Computed values

compound	space group	functional	remark	result
ordered Ba$_{0.75}$Ca$_{0.25}$O	Pm$\bar{3}$m, No. 221	r2SCAN	-	shear modulus (Hill average) 42.17 GPa; Young's modulus (Hill average) 107.9 GPa; Poisson's ratio (Hill average) 0.279; longitudinal speed of sound in a polycrystal 5.038 km/s; transverse speed of sound in a polycrystal 2.789 km/s; elastic Debye temperature 342.2 K
TaNbO$_{5}$	Cm, No. 8	PBEsol	-	shear modulus (Hill average) 23.63 GPa; Young's modulus (Hill average) 63.13 GPa; energy of mixing from Ta2O5 and Nb2O5 in the C2/m structure 1.679 meV/atom; Poisson's ratio (Hill average) 0.336; longitudinal speed of sound in a polycrystal 4.492 km/s; transverse speed of sound in a polycrystal 2.233 km/s
Y$_{2}$CoRh$_{3}$B$_{4}$C$_{2}$	C222, No. 21	SevenNet-0 (machine-learned potential)	-	shear modulus (Hill average) 35.38 GPa; Young's modulus (Hill average) 100.2 GPa; highest zone-centre vibration of the computed cell 1317 cm⁻¹; energy of mixing from YRh2B2C and YCo2B2C in the I4/mmm structure 15.20 meV/atom; Poisson's ratio (Hill average) 0.415; longitudinal speed of sound in a polycrystal 5.894 km/s
AgGa$_{2}$AsTe$_{2}$	I$\bar{4}$m2, No. 119	PBEsol	doubtful: it relaxed to a cell whose proportions differ from the given one's by over 8%	shear modulus (Hill average) 21.25 GPa; Young's modulus (Hill average) 56.53 GPa; elastic constant C11 86.94 GPa; elastic constant C12 31.23 GPa; elastic constant C13 45.72 GPa; elastic constant C33 80.32 GPa
CoNi$_{4}$	I4/m, No. 87	MACE-MPA-0 (machine-learned potential)	-	shear modulus (Hill average) 106.0 GPa; Young's modulus (Hill average) 273.8 GPa; elastic constant C11 337.6 GPa; elastic constant C12 148.1 GPa; elastic constant C13 174.0 GPa; elastic constant C33 305.8 GPa
BaCuAsS$_{4}$	I$\bar{4}$, No. 82	PET-OMat-S (machine-learned potential)	-	shear modulus (Hill average) 11.41 GPa; Young's modulus (Hill average) 30.20 GPa; elastic constant C11 58.69 GPa; elastic constant C12 22.95 GPa; elastic constant C13 23.50 GPa; elastic constant C33 25.90 GPa
Cd$_{2}$HgSTe$_{2}$	I$\bar{4}$m2, No. 119	Stillinger-Weber (force field)	-	shear modulus (Hill average) 21.43 GPa; Young's modulus (Hill average) 55.80 GPa; Poisson's ratio (Hill average) 0.302; longitudinal speed of sound in a polycrystal 3.423 km/s; transverse speed of sound in a polycrystal 1.824 km/s; elastic Debye temperature 193.9 K
Cs$_{2}$BiF$_{6}$	Fm$\bar{3}$m, No. 225	SevenNet-0 (machine-learned potential)	-	shear modulus (Hill average) 3.40 GPa; Young's modulus (Hill average) 9.04 GPa; elastic constant C11 13.12 GPa; elastic constant C12 6.69 GPa; elastic constant C44 3.53 GPa; Poisson's ratio (Hill average) 0.330